Simulation summary

WPd5Ag2 in I4/mmm
functional: r²SCAN
plasma energy: 3.40 eV
rms electron group velocity at E_F: 2.93 ×10⁵ m/s
bulk resistivity × electron mean free path: 14.4 ×10⁻¹⁶ Ω m²
ħω_p,min: 2.51 eV
maximum plasma energy ħω_p: 3.77 eV
best-axis ρλ: 12.7 ×10⁻¹⁶ Ω m²

Ba2CuAs3 in Fmmm
functional: r2SCAN+rVV10
plasma energy: 2.32 eV
rms electron group velocity at E_F: 4.36 ×10⁵ m/s
bulk resistivity × electron mean free path: 42.7 ×10⁻¹⁶ Ω m²
ħω_p,min: 1.30 eV
maximum plasma energy ħω_p: 2.79 eV
best-axis ρλ: 30.5 ×10⁻¹⁶ Ω m²

Pt3Ga2 in P6_3/mmc
functional: r²SCAN
plasma energy: 2.39 eV
rms electron group velocity at E_F: 5.50 ×10⁵ m/s
bulk resistivity × electron mean free path: 52.3 ×10⁻¹⁶ Ω m²
ħω_p,min: 2.32 eV
maximum plasma energy ħω_p: 2.52 eV
best-axis ρλ: 47.6 ×10⁻¹⁶ Ω m²

TaVWMo in F-43m
functional: r²SCAN
plasma energy: 7.44 eV
rms electron group velocity at E_F: 6.15 ×10⁵ m/s
bulk resistivity × electron mean free path: 6.27 ×10⁻¹⁶ Ω m²